Task: estimate the DFT-PBE result for Ta2WOs [Fm-3m].
Answer: formation energy -0.29 eV/atom

Q: What does DFT-r2SCAN give for Be1 Fe1 H6 Mg1 [R3]?
A: The formation energy is -0.15 eV/atom.

Task: estimate the DFT-PBE result for Ga4 Y3 [Cmcm].
Answer: formation energy -0.62 eV/atom

Task: estimate the r²SCAN+U result for Ca1 Fe1 La2 O6 [C2/m].
Answer: formation energy -2.98 eV/atom

Q: What does r²SCAN+rVV10 give for K2 P2 Pt1 [Cmcm]?
A: The formation energy is -0.63 eV/atom.

Task: estimate the r²SCAN+U result for Ba3Mn2MoO9 [R3m].
Answer: formation energy -2.57 eV/atom

Task: estimate the r²SCAN+rVV10 result for Cs3 Cu2 O4 [Cmcm].
Answer: formation energy -1.23 eV/atom

Q: What does r²SCAN+rVV10 give for Cl6 Hf1 K2 [I4/m]?
A: The formation energy is -2.32 eV/atom.
Experimentally, Cl6 Hf1 K2 (Fm-3m) has a formation enthalpy of -1957 kJ/mol (298 K).

Task: estimate the DFT-PBE result for Hf1 Pt2 Sn1 [P63/mmc].
Answer: formation energy -0.80 eV/atom

Q: What does r²SCAN+rVV10 give for Cl3 V1 [Fddd]?
A: The formation energy is -1.69 eV/atom.
Experiment gives Cl3 V1 (BiI3 type, R-3) a formation enthalpy of -134 kcal/mol (298 K).

Task: estimate the DFT-PBEsol result for C4 Li3 Nb2 Sc3 [R-3m].
Answer: formation energy -0.48 eV/atom

Task: estimate the DFT-r2SCAN result for h-Fe3O4 [Cmcm].
Answer: formation energy -1.53 eV/atom
In the lab, Fe3O4 (α, Fd-3m) shows a formation enthalpy of -1118.4 kJ/mol (298 K).

Task: estimate the DFT-HSE06 result for w-BN [P63mc].
Answer: formation energy -1.27 eV/atom
Experiment gives it a formation enthalpy of -262 kJ/mol (w-BN (wurtzitic), 298 K, derived from measured w-BN to h-BN transformation enthalpy, differential scanning calorimetry).

Task: estimate the r²SCAN+rVV10 result for Hf1 Sr1 Te3 [Pnma].
Answer: formation energy -1.35 eV/atom

Task: estimate the DFT-PBE result for Zr5SnBi2 [C2/c].
Answer: formation energy -0.42 eV/atom

Q: What does DFT-r2SCAN give for RbUF4 [Pnma]?
A: The formation energy is -3.68 eV/atom.

Task: estimate the DFT-r2SCAN result for Ti4TcPtB2 [I4/mcm].
Answer: formation energy -0.84 eV/atom

Q: What does r²SCAN+rVV10 give for In2 Mg1 Se4 [Cmcm]?
A: The formation energy is -0.87 eV/atom.

Q: What does DFT-r2SCAN give for Ge5 Ir3 La2 [Ibam]?
A: The formation energy is -0.83 eV/atom.

Q: What does DFT-r2SCAN give for Co8 Fe5 Ge3 [Pm-3m]?
A: The formation energy is -0.20 eV/atom.

Q: What does r²SCAN+U give for cotunnite TiO2 (nonmagnetic calculation)?
A: The formation energy is -3.03 eV/atom.
In experiments on TiO2 (phase not stated), the formation enthalpy is -944.7 kJ/mol (298 K).

Q: What does DFT-r2SCAN give for KInF4 [Cmcm]?
A: The formation energy is -2.92 eV/atom.

Task: estimate the DFT-r2SCAN result for Ga1 Na3 O5 Sn1 [Pna21].
Answer: formation energy -1.85 eV/atom

Task: estimate the DFT-HSE06 result for Hf2 O6 Ti1 [Pca21] (nonmagnetic calculation).
Answer: formation energy -3.42 eV/atom

Task: estimate the r²SCAN+rVV10 result for La4Bi4O3S8F [I-42m].
Answer: formation energy -2.05 eV/atom

Q: What does DFT-PBE give for Lu1 O6 Y3 [R-3]?
A: The formation energy is -3.55 eV/atom.

Task: estimate the DFT-PBE result for Eu1 F6 Gd1 Rb1 [P-3].
Answer: formation energy -3.63 eV/atom

Q: What does r²SCAN+U give for F3 Fe1 Ni1 O1 [Pmn21]?
A: The formation energy is -2.21 eV/atom.

Task: estimate the r²SCAN+U result for Pb6Fe2O9 [I4/mmm].
Answer: formation energy -1.38 eV/atom

Q: What does r²SCAN+U give for Co1 Cs1 O8 S2 [P-1]?
A: The formation energy is -1.65 eV/atom.

Task: estimate the DFT-r2SCAN result for Ir6 Mn6 Re1 [I4mm].
Answer: formation energy -0.41 eV/atom

Task: estimate the DFT-r2SCAN result for FeCuAl2 [Fm-3m] (no spin).
Answer: formation energy -0.12 eV/atom